Within PBEsol, the L21 HoCu2In (110) surface (d_slab = 9.2 Å) is found to have a density of states N(E) averaged over approximately EF ± 0.2 eV of 1.392 states/eV per atom, a spin polarization near the Fermi level of -58.09 % and a highest spin moment of any atom of 3.641 Bohr magnetons.
Within rev-vdW-DF2, Ba2Zn3In4Sn (P-4m2) is found to have a density of states N(E) averaged over approximately EF ± 0.4 eV of 0.388 states/eV per atom.
the Nb6C5N (10-10) surface (P-31m) (d_slab = 13.8 Å) was studied in PBEsol, where its electron work function equals 4.18 eV.
The (001) surface of Gd2SCl4 (C2/c) (3.4 Å film) was studied in HSE06, where its calculated band gap equals 3.46 eV.
Sb at the P position (Sb_P) (9-fold site) in MgCo6P4 (P-6m2) (1 in every 12 substituted) was studied in PBEsol, where its density of states N(E) averaged over approximately EF ± 0.4 eV equals 0.615 states/eV per atom.
Within HSE06, Sr5Pb3O8 (Imm2) is found to have a calculated band gap of 2.14 eV.
In2AlP3 (Pm) was studied in r2SCAN, where its unit-cell parameter a equals 7.057 angstrom, its length of lattice vector b equals 4.070 angstrom and its unit cell dimension c equals 9.972 angstrom.
the NbMo (001) surface (Fd-3m) (d_slab = 12.8 Å) was studied in HISS, where its calculated band gap equals 0.00 eV.
Within AM05, a neutral C interstitial in Ti2CSi (P63/mmc) (32-atom cell, from the pure elements) (remark: doubtful: it includes the strain energy of another functional's geometry) is found to have a ΔEf of 0.81 eV.
Within HSE06, the Mg4YPt2 (001) surface (P4_2/mnm) (d_slab = 6.7 Å) is found to have a calculated band gap of 0.00 eV.
Ir3Se2Te4 (C2/m) was studied in SevenNet-l3i5 (machine-learned potential), where its isotropic shear modulus μ (Hill approximation) equals 24.27 GPa, its isotropic Young's modulus in the Voigt–Reuss–Hill (VRH) scheme equals 66.22 GPa, its Voigt-Reuss-Hill Poisson ratio ν_VRH equals 0.364, its longitudinal sound speed in the polycrystalline material equals 3.374 km s⁻¹, its polycrystalline transverse sound velocity equals 1.559 km s⁻¹ and its θD from the mean sound velocity equals 183.8 K.
A film with its surfaces parallel to the (001) planes of AgNiO2 (~7 Å thick, indexed on the ordered crystal's axes) was studied in PBEsol, where its electron work function equals 4.99 eV.
the In2Ga2N3As (11-20) surface (R3m) (d_slab = 8.9 Å) was studied in r2SCAN+D3(BJ)-ATM (remark: doubtful: it includes the strain energy of another functional's geometry), where its surface energy per unit area equals 0.93 J m⁻².
A neutral vacant Ba site (Va_Ba) (site 2 of 2) in Ba3Ti2SnO9 (P-3m1) (30-site supercell, all Δμ = 0 relative to the elemental phases) was studied in MS-B86bl (remark: doubtful: it includes the strain energy of another functional's geometry), where its ΔEf equals 8.58 eV.
the BeZnTe2 (110) surface (I-42d) (d_slab = 10.3 Å) was studied in vdW-DF-cx, where its CBM depth below vacuum equals 3.50 eV.
Cd at the Ga position (Cd_Ga) in Sc2Cu3Ga (R-3m) (1 in every 4 substituted) was studied in PBEsol, where its substitutional energy equals 1.23 eV.
Within PBEsol, In substituting for Si (next to 1 Ge, 4 Mo, 4 Si and 1 W) in WMoGeSi3 (P4mm) (under +0.75% of biaxial strain in the (001) plane, 8.33% In) is found to have a unit-cell parameter a of 3.249 angstrom, a unit cell dimension c of 8.016 angstrom, an average bond length at the dopant site (10 nearest neighbors) of 2.708 angstrom and a volume change per atom of 1.537 %.
Within HSE06, the (110) surface of MgIrRhAl (F-43m) (8.5 Å film) is found to have a calculated band gap of 0.00 eV.
TiMo (Pmmn) was studied in PBEsol, where its density of states N(E) averaged over approximately EF ± 0.2 eV equals 0.975 states/eV per atom.
A film with its surfaces parallel to the (110) planes of V2Mo (thickness ~11 Å, Si replacing the outermost V atoms) was studied in HSE12s, where its calculated band gap equals 0.00 eV.
Within r2SCAN, a neutral In-on-Ru antisite (In_Ru) in LaRuIn5 (P4/mmm) (28 atoms per supercell) is found to have a density of states N(E) averaged over approximately EF ± 0.4 eV of 0.406 states/eV per atom.
A neutral interstitial B atom (B_i) in Au2Ag3 (C2/m) (30 atoms per supercell) was studied in PBEsol, where its density of states N(E) averaged over approximately EF ± 0.4 eV equals 0.280 states/eV per atom.
Within optB86b-vdW+U+SOC, vanadium at the Ge position in beta-NaFeO2-type ZnGeN2 (1 in every 8 substituted) (remark: doubtful) is found to have a calculated largest eigenvalue gap in the neighborhood of the Fermi level of 1.387 eV. In experiments on undoped ZnGeN2 (orthorhombic, Pna21), the band gap is 3.3 eV (direct).
the ScZr2Bi (010) surface (Cmcm) (d_slab = 10.4 Å) was studied in r2SCAN, where its electron work function equals 2.94 eV.